formula	functional	remark	result
amorphous TiO$_2$–Sc$_2$O$_3$–HfO$_2$–Al$_2$O$_3$ (50.3 mol% TiO$_2$, 17.2 mol% Sc$_2$O$_3$, 27 mol% HfO$_2$, 5.5 mol% Al$_2$O$_3$)	r²SCAN+rVV10	a learned potential made the glass	mass density 5.223 g/cm³; Young's modulus 132 GPa; mean cationic coordination number ⟨CN⟩ 5.78; average nearest-neighbor bond length 2.019 Å; per-atom formation energy -3.53 eV per atom
Co$_{88}$B$_{12}$ glass (at.%)	r2SCAN	a learned potential made the glass	mass density 8.590 g/cm³; average number of nearest neighbors per atom 12.4; average nearest-neighbor bond length 2.447 Å; per-atom formation energy 0.0785 eV per atom
amorphous Sn67In17Ge9Si7 oxide	r²SCAN+rVV10	a learned potential made the glass	mass density 6.106 g/cm³; Young's modulus 111 GPa; mean cationic coordination number ⟨CN⟩ 5.61; average nearest-neighbor bond length 2.039 Å; per-atom formation energy -1.82 eV per atom
Co$_{56}$Zr$_{20}$B$_{24}$ glass (at.%)	r2SCAN	a learned potential made the glass	mass density 7.659 g/cm³; average nearest-neighbor bond length 2.525 Å; per-atom formation energy -0.169 eV per atom
amorphous ZrO$_2$–Ta$_2$O$_5$ (71.8 mol% ZrO$_2$, 28.2 mol% Ta$_2$O$_5$)	r²SCAN+rVV10	a learned potential made the glass	mass density 6.725 g/cm³; Young's modulus 121 GPa; mean cationic coordination number ⟨CN⟩ 6.28; average nearest-neighbor bond length 2.069 Å; per-atom formation energy -3.36 eV per atom
amorphous Ni65N18P17	r2SCAN	a learned potential made the glass	mass density 7.054 g/cm³; average number of nearest neighbors per atom 9.58; average nearest-neighbor bond length 2.370 Å; per-atom formation energy -0.101 eV per atom
amorphous In$_2$O$_3$–Ga$_2$O$_3$–SnO$_2$–WO$_3$ (59.8 mol% In$_2$O$_3$, 11.1 mol% Ga$_2$O$_3$, 20.5 mol% SnO$_2$, 8.5 mol% WO$_3$)	r²SCAN+rVV10	a learned potential made the glass	mass density 6.734 g/cm³; Young's modulus 108 GPa; mean cationic coordination number ⟨CN⟩ 5.51; average nearest-neighbor bond length 2.105 Å; per-atom formation energy -1.85 eV per atom
amorphous ZnO–In$_2$O$_3$–MgO (60.5 mol% ZnO, 16.3 mol% In$_2$O$_3$, 23.3 mol% MgO)	r²SCAN+rVV10	a learned potential made the glass	mass density 5.581 g/cm³; Young's modulus 103 GPa; mean cationic coordination number ⟨CN⟩ 4.57; average nearest-neighbor bond length 2.044 Å; per-atom formation energy -1.85 eV per atom
amorphous Al30Sn30Zn25In15 oxide	r²SCAN+rVV10	a learned potential made the glass	mass density 5.529 g/cm³; Young's modulus 124 GPa; mean cationic coordination number ⟨CN⟩ 5.10; average nearest-neighbor bond length 1.999 Å; per-atom formation energy -2.15 eV per atom
Co$_{73}$B$_{27}$ glass (at.%)	r2SCAN	a learned potential made the glass	mass density 8.171 g/cm³; average number of nearest neighbors per atom 12.0; average nearest-neighbor bond length 2.367 Å; per-atom formation energy 0.00876 eV per atom
amorphous Si$_{0.56}$Y$_{0.26}$Al$_{0.18}$O$_{1.32}$N$_{0.31}$	a learned potential	-	mass density 3.358 g/cm³; number density (ρ$_N$) 76.84 atoms/nm³; mean cationic coordination number 4.704
amorphous Ga$_2$O$_3$–ZnO–SiO$_2$ (47.1 mol% Ga$_2$O$_3$, 27.9 mol% ZnO, 25 mol% SiO$_2$)	r²SCAN+rVV10	a learned potential made the glass	mass density 4.701 g/cm³; Young's modulus 99.3 GPa; mean cationic coordination number ⟨CN⟩ 4.36; average nearest-neighbor bond length 1.860 Å; per-atom formation energy -2.13 eV per atom
amorphous HfO$_2$-TiO$_2$ (molar ratio 93:7)	r²SCAN+rVV10	a learned potential made the glass	mass density 9.080 g/cm³; Young's modulus 136 GPa; mean cationic coordination number ⟨CN⟩ 6.36; average nearest-neighbor bond length 2.097 Å; per-atom formation energy -3.69 eV per atom
amorphous ZrO$_2$–SiO$_2$–La$_2$O$_3$ (57.3 mol% ZrO$_2$, 38.5 mol% SiO$_2$, 4.2 mol% La$_2$O$_3$)	r²SCAN+rVV10	a learned potential made the glass	mass density 4.446 g/cm³; Young's modulus 103 GPa; mean cationic coordination number ⟨CN⟩ 5.51; average nearest-neighbor bond length 2.035 Å; per-atom formation energy -3.40 eV per atom
amorphous SiO$_2$–GeO$_2$–Al$_2$O$_3$ (55.9 mol% SiO$_2$, 32.4 mol% GeO$_2$, 11.7 mol% Al$_2$O$_3$)	r²SCAN+rVV10	a learned potential made the glass	mass density 2.758 g/cm³; Young's modulus 60.0 GPa; mean cationic coordination number ⟨CN⟩ 4.06; average nearest-neighbor bond length 1.689 Å; per-atom formation energy -2.61 eV per atom
amorphous TiO$_2$–Ta$_2$O$_5$–Nb$_2$O$_5$ (65.8 mol% TiO$_2$, 19.5 mol% Ta$_2$O$_5$, 14.8 mol% Nb$_2$O$_5$)	r²SCAN+rVV10	a learned potential made the glass	mass density 5.187 g/cm³; Young's modulus 94.1 GPa; mean cationic coordination number ⟨CN⟩ 5.58; average nearest-neighbor bond length 1.950 Å; per-atom formation energy -3.09 eV per atom
amorphous ZnO–HfO$_2$–Ga$_2$O$_3$ (56.2 mol% ZnO, 31.5 mol% HfO$_2$, 12.4 mol% Ga$_2$O$_3$)	r²SCAN+rVV10	a learned potential made the glass	mass density 6.893 g/cm³; Young's modulus 117 GPa; mean cationic coordination number ⟨CN⟩ 4.88; average nearest-neighbor bond length 2.006 Å; per-atom formation energy -2.42 eV per atom
amorphous Ta$_2$O$_5$–Ga$_2$O$_3$ (73 mol% Ta$_2$O$_5$, 27 mol% Ga$_2$O$_3$)	r²SCAN+rVV10	a learned potential made the glass	mass density 7.034 g/cm³; Young's modulus 91.5 GPa; mean cationic coordination number ⟨CN⟩ 5.35; average nearest-neighbor bond length 1.947 Å; per-atom formation energy -2.79 eV per atom
amorphous Ag$_5$As$_{48}$Se$_{47}$ (at.%)	r²SCAN+rVV10	a learned potential made the glass	mass density 4.764 g/cm³; Young's modulus 20.5 GPa; average number of nearest neighbors per atom 2.72; average nearest-neighbor bond length 2.482 Å; per-atom formation energy -0.00520 eV per atom
amorphous Ge$_{35}$As$_{16}$Te$_{49}$ (at.%)	r²SCAN+rVV10	a learned potential made the glass	mass density 5.380 g/cm³; Young's modulus 27.2 GPa; average number of nearest neighbors per atom 2.93; average nearest-neighbor bond length 2.649 Å; per-atom formation energy 0.0689 eV per atom
amorphous Al$_2$O$_3$–SiO$_2$–HfO$_2$ (26.6 mol% Al$_2$O$_3$, 48.1 mol% SiO$_2$, 25.3 mol% HfO$_2$)	r²SCAN+rVV10	a learned potential made the glass	mass density 4.085 g/cm³; Young's modulus 109 GPa; mean cationic coordination number ⟨CN⟩ 4.64; average nearest-neighbor bond length 1.825 Å; per-atom formation energy -3.20 eV per atom
amorphous Al53Hf47 oxide	r²SCAN+rVV10	a learned potential made the glass	mass density 6.662 g/cm³; Young's modulus 149 GPa; mean cationic coordination number ⟨CN⟩ 5.49; average nearest-neighbor bond length 1.974 Å; per-atom formation energy -3.48 eV per atom
amorphous Si$_{16}$As$_{30}$Se$_{27}$S$_{27}$ (at.%)	r²SCAN+rVV10	a learned potential made the glass	mass density 3.287 g/cm³; Young's modulus 13.2 GPa; average number of nearest neighbors per atom 2.62; average nearest-neighbor bond length 2.310 Å; per-atom formation energy -0.259 eV per atom
W$_{67}$Mo$_{22}$B$_{11}$ glass (at.%)	r2SCAN	a learned potential made the glass	mass density 15.84 g/cm³; average number of nearest neighbors per atom 12.5; average nearest-neighbor bond length 2.806 Å; per-atom formation energy 0.298 eV per atom